## CeBi6O12 (No. 2)
r2SCAN meta-GGA results
total magnetic moment per atom: 0.00 μ_B/atom

## Ta2W2B (No. 63)
r2SCAN meta-GGA results
total magnetic moment per atom: 0.00 μ_B/atom

## MgNb2O4 (P-3m1)
r²SCAN+rVV10 results
total magnetic moment per atom: 0.00 μ_B/atom

## CsInSb3As (No. 62)
r2SCAN meta-GGA results
total magnetic moment per atom: 0.00 μ_B/atom